A neutral Ni vacancy (next to 2 Hf, 9 Ni and 1 P) in HfNi11P in C2/m (26-atom cell, from the pure elements) was studied in MACE-MPA-0 (machine-learned potential), where its defect formation energy equals 1.14 eV.
A neutral Sc antisite on the Pd site (10-fold site) in ScPd5Sb in #123 (28-atom supercell, elemental reference states) was studied in PBEsol, where its defect formation energy equals 0.40 eV.
A neutral Ta antisite on the W site in Ta2WRu9 in #123 (48-atom supercell, elemental reference states) was studied in r2SCAN+SOC (remark: doubtful: it includes the strain energy of another functional's geometry), where its defect formation energy equals -0.76 eV.
Within r2SCAN, the neutral O vacancy (site 3 of 3) in CaSe2O5 (calcium diselenite) in #15 (32-atom supercell, elemental reference states) is found to have a defect formation energy of 2.33 eV.
A neutral Sc interstitial in Sc5GeSe5 in P-1 (33-atom cell, from the pure elements) was studied in r2SCAN+rVV10 (remark: doubtful: it includes the strain energy of another functional's geometry), where its defect formation energy equals -1.60 eV.
A neutral Bi antisite on the Pd site in La2Pd2Bi in #127 (30-atom supercell, elemental reference states) was studied in r2SCAN, where its defect formation energy equals 0.55 eV.
The neutral Y vacancy in LaYRu4 in #216 (24-atom supercell, elemental reference states) was studied in PET-OMAD-S (machine-learned potential), where its defect formation energy equals 3.40 eV.
Within r2SCAN, a neutral Cr vacancy in Nb2Cr3Si in R-3m (24-atom cell, from the pure elements) is found to have a defect formation energy of 2.80 eV.
Within MACE-MPA-0 (machine-learned potential), a neutral He interstitial in In3Sn3Se8 in R-3m (28-atom cell, from the pure elements) is found to have a defect formation energy of 0.11 eV.
Within PBEsol, the neutral F vacancy in NiO2F in #20 (32-atom supercell, elemental reference states) (remark: doubtful: the cells may be in different spin or electronic states, so their differences needn't come from the stated change) is found to have a defect formation energy of 2.87 eV.
A neutral La vacancy (site 2 of 2) in La5GaTe8 in I-4 (28-atom cell, from the pure elements) was studied in r2SCAN, where its defect formation energy equals 5.58 eV.
Within AM05, a neutral H interstitial in ZrNbN2 in P63mc (32-atom cell, from the pure elements) (remark: doubtful: it includes the strain energy of another functional's geometry) is found to have a defect formation energy of 1.12 eV.